Calculated properties

Within PBE, cubic Mg2Sn in Fm-3m, No. 225 (in the Mg2Ge lattice) is found to have a longitudinal sound velocity vl (polycrystalline) of 5.521 km/s, a S-wave velocity of the polycrystalline material of 2.843 km/s and an elastic-constant Debye temperature TD of 337.8 K.
cubic Cs2RbInF6 in Fm-3m, No. 225 was studied in MACE-MPA-0 (machine-learned potential), where its longitudinal sound velocity vl (polycrystalline) equals 3.291 km/s, its S-wave velocity of the polycrystalline material equals 1.761 km/s and its elastic-constant Debye temperature TD equals 207.8 K.
Experimentally, HgTe (F-43m) has a longitudinal speed of sound of 2.76 km/s (298 K) and a Debye temperature of 143 K (cubic). Within r2SCAN, zinc-blende HgTe is found to have a longitudinal sound velocity vl (polycrystalline) of 2.758 km/s, a S-wave velocity of the polycrystalline material of 1.340 km/s and an elastic-constant Debye temperature TD of 136.4 K.
Within MACE-MPA-0 (machine-learned potential), cubic SrGa3 in Pm-3m, No. 221 is found to have a longitudinal sound velocity vl (polycrystalline) of 3.522 km/s, a S-wave velocity of the polycrystalline material of 2.091 km/s and an elastic-constant Debye temperature TD of 240.7 K.
In the lab, Pd (Fm-3m) shows a longitudinal speed of sound of 4.599 km/s (298 K, quasi-isotropic), a transverse speed of sound of 1.958 km/s (298 K, quasi-isotropic) and a Debye temperature of 275 K. Pd was studied in PBEsol, where its longitudinal sound velocity vl (polycrystalline) equals 4.800 km/s, its S-wave velocity of the polycrystalline material equals 2.121 km/s and its elastic-constant Debye temperature TD equals 291.5 K.
cubic CoFe in Pm-3m, No. 221 was studied in SevenNet-l3i5 (machine-learned potential), where its longitudinal sound velocity vl (polycrystalline) equals 3.728 km/s, its S-wave velocity of the polycrystalline material equals 2.081 km/s and its elastic-constant Debye temperature TD equals 305.8 K.
ZrV3N4 in Pm-3m was studied in PBEsol, where its longitudinal sound velocity vl (polycrystalline) equals 9.038 km/s, its S-wave velocity of the polycrystalline material equals 5.126 km/s and its elastic-constant Debye temperature TD equals 802.8 K.
As measured, PbS (Fm-3m) has a longitudinal speed of sound of 3450 m/s (300 K, ultrasonic pulse-echo), a transverse speed of sound of 1910 m/s (NaCl type) and a Debye temperature of 227 K (200 K, calorimetric). galena (PbS) in Fm-3m, No. 225 was studied in PET-MAD-S 1.6 (machine-learned potential), where its longitudinal sound velocity vl (polycrystalline) equals 3.548 km/s, its S-wave velocity of the polycrystalline material equals 1.927 km/s and its elastic-constant Debye temperature TD equals 213.9 K.
cubic Li2LaIn in Fm-3m, No. 225 was studied in MACE-MPA-0 (machine-learned potential), where its longitudinal sound velocity vl (polycrystalline) equals 4.480 km/s, its S-wave velocity of the polycrystalline material equals 2.706 km/s and its elastic-constant Debye temperature TD equals 317.1 K.
cubic LiIn3 in Pm-3m, No. 221 (in the YIn3 lattice) was studied in r2SCAN, where its longitudinal sound velocity vl (polycrystalline) equals 2.561 km/s, its S-wave velocity of the polycrystalline material equals 1.181 km/s and its elastic-constant Debye temperature TD equals 136.2 K.
cubic SrRuSe3 in Pm-3m, No. 221 was studied in SevenNet-l3i5 (machine-learned potential), where its longitudinal sound velocity vl (polycrystalline) equals 3.477 km/s, its S-wave velocity of the polycrystalline material equals 0.900 km/s and its elastic-constant Debye temperature TD equals 103.8 K.
ZnFeCr4S8 in F-43m was studied in MACE-MPA-0 (machine-learned potential) (remark: not the ground state), where its longitudinal sound velocity vl (polycrystalline) equals 5.341 km/s, its S-wave velocity of the polycrystalline material equals 2.889 km/s and its elastic-constant Debye temperature TD equals 367.0 K.